Calculated properties

## Hf4PdPt3Ge4 [P-43m], at the lattice parameters of Ti4PdPt3Ge4
DFT-PBEsol results
remark: without LO-TO splitting
highest optical phonon frequency at Γ: 256 1/cm

## BaAgSi6 [P4/mmm]
DFT-PBEsol results
remark: without LO-TO splitting
highest optical phonon frequency at Γ: 408 1/cm

## MnRu2As [Fm-3m]
HISS results
remark: without LO-TO splitting
highest optical phonon frequency at Γ: 286 1/cm

## HfTaF6 [Fm-3m]
DFT-r2SCAN results
remark: doubtful: a missing or small moment may come from starting with too little spin, or none; without LO-TO splitting
highest optical phonon frequency at Γ: 518 1/cm

## enargite-type Cu3PS4
r²SCAN+D3(BJ) results
remark: without LO-TO splitting
highest optical phonon frequency at Γ: 508 1/cm
experimental value: highest zone-centre phonon = 539 cm⁻¹ (298 K, A' mode, IR and Raman)

## HgZnCdSe3 [Cc], -1% [010] uniaxial strain
DFT-HSE06 results
remark: without LO-TO splitting
highest optical phonon frequency at Γ: 206 1/cm

## InAsO4 [I41/a]
DFT (LDA) results
remark: without LO-TO splitting
highest optical phonon frequency at Γ: 799 1/cm

## Ti2Co [I4/mmm]
DFT-HSE06 results
remark: without LO-TO splitting
highest optical phonon frequency at Γ: 336 1/cm

## cubic perovskite RbCaBr3
PET-MAD-S 1.6 (machine-learned potential) results
remark: without LO-TO splitting
highest optical phonon frequency at Γ: 215 1/cm

## ZnSnSb2 [I-42d], +3.6% biaxial strain in the (001) plane, other dimensions held
DFT (LDA) results
remark: without LO-TO splitting
highest optical phonon frequency at Γ: 187 1/cm

## NaAg4Cl5 [I4/mmm]
DFT-PBEsol results
remark: without LO-TO splitting
highest optical phonon frequency at Γ: 203 1/cm

## PdNi2AgSn2 [Cmmm], +1.6% biaxial strain in the (100) plane
DFT-r2SCAN results
remark: without LO-TO splitting
highest optical phonon frequency at Γ: 230 1/cm

## Sc3In2GaN6 [P2/m]
DFT-PBEsol results
remark: without LO-TO splitting
highest optical phonon frequency at Γ: 616 1/cm

## TiIr3 [Pm-3m], at the lattice parameters of TiNi3
DFT-r2SCAN results
remark: without LO-TO splitting
highest optical phonon frequency at Γ: 364 1/cm

## CaGe3S4 [Pm]
rVV10 results
remark: without LO-TO splitting
highest optical phonon frequency at Γ: 267 1/cm

## Na4H2O2BrCl [Pm], -3% uniaxial strain along [010]
DFT-PBEsol results
remark: without LO-TO splitting
highest optical phonon frequency at Γ: 3613 1/cm

## In2Ga3As4Sb [R3m], under biaxial strain of +2% in the (0001) plane
DFT-PBEsol results
remark: without LO-TO splitting
highest optical phonon frequency at Γ: 247 1/cm

## SrCdAsI [R-3m]
r²SCAN+D3(BJ) results
remark: without LO-TO splitting
highest optical phonon frequency at Γ: 184 1/cm

## In3Al2As3Sb2 [R3m], under biaxial strain of +3% in the (10-10) plane
MACE-MPA-0 (machine-learned potential) results
remark: without LO-TO splitting
highest optical phonon frequency at Γ: 307 1/cm

## Rb2NaHgF6 [Fm-3m], on the lattice of Rb2NaZnF6
PET-MAD-S 1.6 (machine-learned potential) results
remark: without LO-TO splitting
highest optical phonon frequency at Γ: 569 1/cm

## HfTa2N [P4/nmm]
DFT-HSE06 results
remark: without LO-TO splitting
highest optical phonon frequency at Γ: 579 1/cm

## SrCu2SiSe4 [I-42m], at the lattice parameters of CaCu2SiSe4
DFT-PBEsol results
remark: without LO-TO splitting
highest optical phonon frequency at Γ: 429 1/cm

## Sr5CaAg4Zn2 [C2/m], at 4 GPa
DFT-PBEsol results
remark: without LO-TO splitting
highest optical phonon frequency at Γ: 186 1/cm

## HfZrS3Se [Pm], +2% [001] uniaxial strain
PET-OMat-S+D3(BJ) (machine-learned potential) results
remark: without LO-TO splitting
highest optical phonon frequency at Γ: 316 1/cm